First-principles data

## Rb2NaP in P63/mmc
r2SCAN+rVV10 results
square root of the per-axis mean-square displacement (MSD) of Rb at 0 K: 0.057 angstrom
square root of the per-axis mean-square displacement (MSD) of Na at 0 K: 0.077 angstrom
square root of the per-axis mean-square displacement (MSD) of P at 0 K: 0.063 angstrom

## beta-Ca2SiO4, Si 2p3/2 XPS peak
HSE06 results
VBM-referenced binding energy (BE): 98.09 eV